Simulation summary

Compound & Space group & System & Method & Remark & Result & experimental value \\
\hline
KI3Br2 & P21/m, No. 11 & - & r2SCAN & - & volume 45.2 Å^3/atom & - \\
SrBr2 & Pnma, No. 62 & - & r2SCAN+rVV10 & - & four-phonon scattering fraction for heat-carrying modes at 300 K from the Boltzmann transport equation with r2SCAN 8 %; largest principal value of the r2SCAN BTE lattice thermal conductivity tensor at 300 K 1.72 W/(m·K) & - \\
K4HfWP4 & I222, No. 23 & - & r2SCAN+rVV10 & - & volume 29.4 Å^3/atom & - \\
BeV2O6 & C2, No. 5 & - & r2SCAN & - & total magnetic moment per atom 0.00 μB per atom & - \\
AlPO4 & C2221, No. 20 & - & r2SCAN+rVV10 & - & static dielectric constant ε0 4.0 & AlPO4 (phase not stated): static permittivity = 3 (microwave dielectric ceramic) \\
NiGa & P6/mmm, No. 191 & - & r2SCAN+rVV10 & - & volumetric mass density 7.76 g/cc; E_coh 4.37 eV atom⁻¹; electronic DOS g(EF) 0.361 per eV per atom & - \\
Pb3MgNb2O9 & P-3m1, No. 164 & - & r2SCAN & - & volumetric mass density 8.24 g/cc; energy relative to competing phases 33 meV/atom; E_coh 5.53 eV atom⁻¹ & Pb3MgNb2O9 (perovskite, Pm-3m): density = 8.12 g/cm³ (theoretical density) \\
CaCeV2O8 & I-4m2, No. 119 & - & r2SCAN+rVV10 & - & volumetric mass density 4.18 g/cc; energy relative to competing phases -43 meV/atom; E_coh 6.39 eV atom⁻¹ & - \\
BaTeO3 & P21/m, No. 11 & - & r2SCAN & - & average effective mass of the heavier carrier 2.21 m0; heavier-to-lighter carrier mean effective mass ratio 1.33 & - \\
CsPd2Se3 & R-3m, No. 166 & - & r2SCAN & - & ion-clamped dielectric constant 10.02 & - \\
Ga3AsO6 & P-3, No. 147 & - & r2SCAN+D4 & without LO-TO splitting & highest phonon wavenumber at q = 0 (without LO–TO splitting) 782 cm-1 & - \\
TiNiB & Cmcm & compare: mixture & PBE & - & PBE-optimized volume 10.58 Å^3/atom; GGA-PBE formation energy E_form -0.699 eV atom⁻¹ & - \\
CsThAu4 & R-3m, No. 166 & - & r2SCAN & - & ΔEf -0.49 eV atom⁻¹ & - \\
MgTa3C4 & Pm-3m, No. 221 & - & anisotropic Eliashberg theory in r2SCAN & - & anisotropic Eliashberg Tc (r2SCAN) 6.9 K & - \\
Be(BF4)F & P21, No. 4 & - & r2SCAN+rVV10 & - & minimum optical phonon frequency at q = 0 58 cm-1; wavenumber of the highest vibrational mode at the Brillouin zone center with TO–LO splitting 1392 cm-1 & - \\
Cu2AlBS4 & I-4, No. 82 & - & r2SCAN & - & volumetric mass density 3.77 g/cc; energy relative to competing phases 12 meV/atom; E_coh 4.37 eV atom⁻¹ & - \\
BeHfSe3 & Cmc21, No. 36 & - & rev-vdW-DF2 & - & ΔEf -1.02 eV atom⁻¹ & - \\
La3Ru2Ge3 & Cmcm, No. 63 & - & r2SCAN, from the Fermi surface & - & average plasma frequency ωp 1.89 eV & - \\
KSrGeP2 & Fmmm & - & r2SCAN & - & ΔEf -0.71 eV atom⁻¹ & - \\
Ba5Ac2Nb16O40 & P2/m, No. 10 & spin polarisation off & r2SCAN & - & volumetric mass density 6.25 g/cc; E_coh 6.72 eV atom⁻¹; electronic DOS g(EF) 0.147 per eV per atom & - \\
RbLiCu2I4 & I222 & - & DD-r2SCANH with spin-orbit coupling & - & calculated electronic band gap 4.69 eV & - \\
La8Pt3Au3 & R32 & - & r2SCAN, from the Fermi surface & - & average plasma frequency ωp 1.89 eV & - \\
BaCeN2 & P63/mmc, No. 194 & - & r2SCAN & - & bulk modulus B0 114 GPa & - \\
Ba4O3(O2) & Pm, No. 6 & - & r2SCAN & - & piezoelectric d coefficient for hydrostatic loading 9.6 pC/N; largest shear piezoelectric strain constant 28.3 pC/N; max. thickness-shear k² 9.9 % & - \\